When a surface Ti atom (bonded to 5 N, and to Si of the adsorbate; level with the adsorbate-free surface's top heavy atom) beside the adsorbed product of the step SiH(NMe2)3 → SiH(NMe2)2* + NMe2* on clean TiN(100) slab (at a coverage of 0.86/nm²) is calculated with PBEsol ΔSCF on r2SCAN+rVV10 geometries (remark: its lab check passed, but had no case like this; the program warned about the relaxation's electronic state; its calibration, in a metal, may not carry over; the product may have lower forms), the Ti 2p3/2 core-level binding energy relative to EF (calibrated against one experimental peak) is 454.71 eV.
We ran HSE06 ΔSCF on r2SCAN+rVV10 geometries on a surface Ti atom (bonded to 2 F and 4 O, and to O of the adsorbate; 1.5 Å below the adsorbate-free surface's top heavy atom) beside intact adsorbed HCOOH on fluorinated anatase TiO2(101), with 5.2 terminal F and 5.2 bridging F per nm² (coverage 0.86 per nm²) (remark: its lab check passed, but had no case like this; its calibration, in a metal, may not carry over; functionals disagree widely; less sure for a transition metal in a compound) and found that its binding energy Eb of the titanium 2p3/2 level with respect to the vacuum level of the surface without adsorbates (calibrated to one measured line) is 466.34 eV.